Crystal, Symmetry, System, Method, Remark, Calculated band gap [eV], measured
MgSiO3, R3c, -, PBE0@PBE, -, 7.74, "MgSiO3 (enstatite, Pbca): band gap 8.8 eV (300 K, normal-incidence specular reflectance)"
In2CrO6, P-31m, -, PBEsol0, -, 2.10, -
Ba2GaTaO6, P4/mmm, +2.4% biaxial strain in the (100) plane, PBEsol, doubtful, 1.30, -
C15 HfCo2, Fd-3m, +1% uniaxial strain along [001], PBE, -, 0.00, -
TiSi2C3, I-4m2, -, GW (G0W0 from PBE), -, 1.33, -
SiO2, P1, "under biaxial strain of -3.6% in the (001) plane, other dimensions fixed", PBEsol, -, 5.76, unstrained SiO2 (phase not stated): band gap 9.0 eV (300 K)
Hf4ZrCN4, R3m, under uniaxial strain of +2.4% in the [1-100] direction, PBE, -, 0.00, -
monoclinic MnSb2S4, C2/m, (001) plane strained biaxially by -1.5%, r²SCAN+rVV10, -, 1.00, "unstrained MnSb2S4 (phase not stated): band gap 1.0 eV (600 to 750 K, thermal gap, electrical conductivity)"
rhombohedral perovskite KNbO3, -, (0001) plane strained biaxially by +1%, HSE06, -, 4.03, -
WHfO4, Pmn21, -, HSE03, -, 0.00, -
B2NAs, P-6m2, -, rev-vdW-DF2, doubtful: two programs disagree under rev-vdW-DF2, 0.54, -
Cs2TaNbO6, Pmm2, (001) plane strained biaxially by -1.2%, PBE, -, 1.93, -